Calculated properties

r²SCAN gives RbSeS2 [P1] (remark: doubtful: it relaxed to a cell whose proportions differ from the given one's by over 8%) an average electron effective mass of 0.73 m_0.

DFT-LDA gives InAl2P2Sb [I-4m2] an average electron effective mass of 0.15 m_0.

r²SCAN gives Zn₃HgS₃Te [P3m1] (remark: doubtful: the gap is so narrow that the bands may be inverted) an average electron effective mass of 0.11 m_0.

GLLB-SC predicts that MgCaC₃ [Pmn2₁] has an average electron effective mass of 0.61 m_0.

GLLB-SC predicts that a sheet of ZrSHCl [R3m] (1 layer) has an average electron effective mass of 2.63 m_0.

vdW-DF2 gives PtLaSbO₆ [P312] (remark: doubtful) an average electron effective mass of 3.35 m_0.

rVV10 gives a 2D sheet of CaOCl [C2/m] (1L) (remark: doubtful) an average electron effective mass of 0.85 m_0.

rVV10 predicts that a 2D sheet of 1T-calcium iodide (4L) has an average electron effective mass of 0.57 m_0.

MS1 predicts that Nb₂MgCa₃N₆ [P1] (remark: doubtful: this method may have relaxed the cell to another structure than the given one) has an average electron effective mass of 2.04 m_0.

HISS gives Al₃AsSb₂ [I4̄m2] an average electron effective mass of 0.22 m_0.

r2SCAN+D3(BJ) gives a 2D sheet of CdPbBr₂I₂ [C2/m] (4L) (remark: doubtful) an average electron effective mass of 0.37 m_0.

TM predicts that Ba₄N₂HBr [R3̄m] has an average electron effective mass of 0.78 m_0.

GGA-PBEsol gives Mg₅STe₄ [I4̄m2] an average electron effective mass of 0.20 m_0.

r²SCAN gives In₅Sb₂PS₃ [Pmm2] an average electron effective mass of 0.12 m_0.

GGA-PBEsol predicts that Cu4Zn2SiGeS8 [Amm2] has an average electron effective mass of 0.18 m_0.

r²SCAN predicts that BiSnCsI₅Br [Cc] has an average electron effective mass of 0.50 m_0.